Computed values

The bromine interstitial (Br_{i}) in Al3Ru2 in I4/mmm (most stable interstitial site, Br with 2 Al + 4 Ru neighbours, Al host atoms relaxed away from ideal sites, relative to gas-phase Br2) was studied in DFT (r2SCAN) (remark: not checked against measurements; the small cell strains the interstitial, raising its energy), where its solution energy without ZPE correction equals 6.27 eV and its ZPE-corrected solution energy equals 6.31 eV.

Within LAK on r2SCAN geometries, an In atom (bonded to 5 O; 3.86 Å from the defect) at an O vacancy (charge +2; the missing O was bonded to 1 In and 2 Ga; nearest metals In at 1.9 Å, Ga at 2.2 Å, Ga at 2.7 Å, Ga at 3.4 Å and Ga at 3.5 Å) in a-In–Ga–Zn–O with cation ratio In:Ga:Zn = 3:2:1 (remark: such values missed their lab check, which had only other elements; a learned potential made the glass; includes a lasting rearrangement of the glass) is found to have a ¹¹⁵In C_Q of 265 MHz.